Calculated properties

Task: estimate the r²SCAN result for SrRuO3 (P21/m) (at 300 K).
Answer: phonon thermal conductivity along the a axis 4.6 W/m·K, lattice thermal conductivity along [010] 15 W/m·K and LTC along the c-axis 5.8 W/m·K
When SrRuO3 (perovskite, Pnma) is measured, the thermal conductivity is 5.97 W/(m K).

Q: What does r²SCAN give for Cu2ZnSiTe2Se2 (Fmm2) (at 600 K)?
A: The phonon thermal conductivity is 2.4 W/m·K, the monoisotopic lattice thermal conductivity is 2.5 W/m·K, the lattice thermal conductivity at a crystallite size of 100 nm is 1.5 W/m·K, the phonon thermal diffusivity is 1.4 mm²/s, the C<sub>V</sub> per unit volume is 1.71 MJ/(m³ K) and the anharmonic linewidth/frequency (heat-capacity-weighted, %) is 5.0.

Q: What does r2SCAN+rVV10 give for TeO<sub>2</sub> (P-1) (at T = 300 K)?
A: The phonon thermal conductivity along the a axis is 1.8 W/m·K, the lattice thermal conductivity along [010] is 3.0 W/m·K and the LTC along the c-axis is 2.7 W/m·K.
Experimentally, TeO2 (paratellurite, P41212) has a thermal conductivity of 3 W/(m K) (in the basal plane) and a thermal conductivity of 3 W/(m K) (single crystal).

Q: What does r2SCAN+rVV10 give for GeAsP (C2) (at T = 300 K)?
A: The phonon thermal conductivity is 15 W/m·K, the monoisotopic lattice thermal conductivity is 16 W/m·K, the lattice thermal conductivity at a crystallite size of 100 nm is 5.5 W/m·K, the phonon thermal diffusivity is 10 mm²/s, the C<sub>V</sub> per unit volume is 1.47 MJ/(m³ K) and the anharmonic linewidth/frequency (heat-capacity-weighted, %) is 0.54.